Computed values

Ti2N on Ge(110) by r2SCAN meta-GGA -> γ_int 1.50 J/m2
Ti₂Pd on an AlP(110) substrate by r2SCAN meta-GGA -> γ_int 0.35 J/m2
Ni₄B₃ on a Ge(001) substrate by r2SCAN meta-GGA -> γ_int 1.25 J/m2
VPt on H-terminated diamond(001) by r2SCAN meta-GGA -> γ_int 2.52 J/m2
CoGa₃ on a β-Ga₂O₃(100) substrate by r2SCAN meta-GGA -> γ_int 1.43 J/m2
TiNi on a β-Ga₂O₃(100) substrate by r2SCAN meta-GGA -> γ_int -3.02 J/m2
VRh on a CdZnTe₂(110) substrate by r2SCAN meta-GGA -> γ_int 0.99 J/m2
AuZn on a 3C-SiC(110) substrate by r2SCAN meta-GGA -> γ_int 1.74 J/m2
Er₃Si₅ on a Si(111) substrate, with Ga segregated at the interface by r2SCAN meta-GGA -> γ_int 0.31 J/m2
Cu₂Sb on a GaN(0001) substrate by r2SCAN meta-GGA -> γ_int 1.37 J/m2
α-FeSi2 on AlGaAs2(001) by r2SCAN meta-GGA -> γ_int 2.43 J/m2
ZrGa on a GaAs(001) substrate by r2SCAN meta-GGA -> γ_int -0.10 J/m2